Crystal  Case  Method  Remark  Result
(1̄11)-oriented monoclinic HfO₂ after surface hydroxylation (2.3 × 10¹⁴ terminal and 2.3 × 10¹⁴ bridging OH groups/cm²)  Hf atom (in Cl3Hf; bonded to 3 Cl, and to 3 O of the surface) of reacted HfCl4 (split into Cl3Hf (on Hf and O) and Cl (on Hf)), coverage 0.76 per nm²  PBEsol ΔSCF on r2SCAN+rVV10 geometries  its lab check passed, but had no case like this; other products may be lower; less sure for a transition metal in a compound  Hf 4f7/2 relative binding energy (substrate line set to zero) 0.55 eV
α-cristobalite SiO₂(101) slab with single (Q3) silanols at a coverage of 4.9 nm⁻²  Hf atom (in a molecule with no bond to the surface; bonded to 4 N) of intact adsorbed Hf(NEtMe)4, coverage 0.61 per nm²  PBEsol ΔSCF on r2SCAN+rVV10 geometries  not checked against measurements; at best metastable, as a reacted form is lower; less sure for a transition metal in a compound  ΔE_B(Hf 4f7/2) relative to Hf with 4 N nearest neighbors in gas-phase Hf(NEtMe)4 0.20 eV
Ru(0001), with a quarter layer of O in hcp hollows (2×2)  Hf atom (bonded to 4 O, and to O and Ru of the surface) of intact adsorbed Hf(OMe)4, coverage 0.99 per nm²  r2SCAN ΔSCF on r2SCAN+rVV10 geometries  not checked against measurements; less sure for a transition metal in a compound  core-level Hf 4f7/2 binding-energy shift (relative to Hf bonded to 4 O in gaseous Hf(OMe)4, after adding the adsorbate-free surface's work function) -0.82 eV; initial-state part of the Hf 4f7/2 shift (relative to Hf bonded to 4 O in gaseous Hf(OMe)4, after adding the adsorbate-free surface's work function) 1.50 eV; final-state (screening) part of the Hf 4f7/2 shift (relative to Hf bonded to 4 O in gaseous Hf(OMe)4, after adding the adsorbate-free surface's work function) -2.32 eV
(0001) face of beta-Si₃N₄ bearing 6.0 NH₂ and 6.0 NH species per square nanometre  Hf atom (in AlCl2H5HfN3; bonded to 3 N, and to 4 N of the surface) of the adsorbed product of the step Hf-N-H* + AlCl3 → Hf-N-AlCl2* + HCl (earlier: HfCl4 binds at N-H and loses Cl as HCl, then NH3 replaces the grafted group's Cl with NH2, releasing HCl (three times)), coverage 0.67 per nm²  r2SCAN ΔSCF on r2SCAN+rVV10 geometries  not checked against measurements; the product may have lower forms; less sure for a transition metal in a compound  Hf 4f7/2 chemical shift referenced to the hafnium atom bonded to 4 Cl in the free HfCl₄ molecule -4.91 eV; ΔBE_initial(Hf 4f7/2) vs. Hf bonded to 4 Cl in HfCl₄(g) -3.69 eV; final-state component ΔE_final of the Hf 4f7/2 shift from Hf bonded to 4 Cl in HfCl₄ gas -1.22 eV
bare Si(100) slab with p(2×2) dimer buckling  Hf atom (bonded to 4 I, and to 2 Si of the surface) of intact adsorbed HfI4, coverage 0.85 per nm²  PBEsol ΔSCF on r2SCAN+rVV10 geometries  not checked against measurements; less sure, as electrons probably drifted into a level that the hole pulls down; less sure for a transition metal in a compound  Hf 4f7/2 chemical shift referenced to the hafnium atom bonded to 4 I in the free HfI₄ molecule -2.28 eV
half-monolayer (2×1) phase of O in triply coordinated sites on Mo(110)  Hf atom (in C6H18HfN3; bonded to 3 N, and to 2 O of the surface) of reacted Hf(NMe2)4 (split into C6H18HfN3 (on Mo and O) and C2H6N (on Mo)), coverage 0.89 per nm²  RPBE ΔSCF on r2SCAN+rVV10 geometries  not checked against measurements; other products may be lower; less sure for a transition metal in a compound  core-level Hf 4f7/2 binding-energy shift (relative to Hf bonded to 4 N in gaseous Hf(NMe2)4, after adding the adsorbate-free surface's work function) 0.33 eV
Al₂O₃(0001) (α phase, clean surface)  Hf atom (in HfI3; bonded to 3 I, and to 3 O of the surface) of reacted HfI4 (split into HfI3 (on Al and O) and I (on Al)), coverage 0.73 per nm²  PBEsol ΔSCF on r2SCAN+rVV10 geometries  not checked against measurements; other products may be lower; less sure, as electrons probably drifted into a level that the hole pulls down; less sure for a transition metal in a compound  Hf 4f7/2 chemical shift referenced to the hafnium atom bonded to 4 I in the free HfI₄ molecule -0.58 eV